* CdPbSeTe [No. 1]: HSE06 hybrid DFT theoretical widest gap in the density of states around E$_{F}$ 0.840 eV, theoretical HOMO-LUMO gap 0.840 eV
* ScNi2B [P3212], Pt substituting for Ni, 1 in 18: r2SCAN meta-GGA substitution energy -0.86 eV
* Ni$_{2}$BaAs$_{2}$O$_{8}$ [No. 148], P$_{As}$, 1 out of 8: GW (G0W0@r2SCAN) theoretical widest gap in the density of states around E$_{F}$ 4.651 eV, theoretical HOMO-LUMO gap 4.651 eV
* ScTeS [No. 63], neutral Te$_{Sc}$, 36-site supercell: r2SCAN meta-GGA mean outward NN displacement Δr around the defect 0.104 Å, largest displacement of a host atom 0.388 Å
* InAg$_{3}$Au [No. 160], Pb$_{In}$, 1 out of 7: r2SCAN meta-GGA density of electronic states g(E) within roughly 0.4 eV on either side of the Fermi level 0.285 states/eV per atom
* Pd3NiGe4 [Pm]: r2SCAN meta-GGA heat of formation -0.37 eV per atom
* Ni$_{2}$Fe$_{7}$, (0001) thin film, roughly 7 Å in thickness, corresponding to a {111} face of the cubic parent: optPBE-vdW workfunction 4.22 eV
* Cu$_{4}$Pt$_{3}$ [No. 12]: SCAN+rVV10 density of electronic states g(E) within roughly 0.2 eV on either side of the Fermi level 0.549 states/eV per atom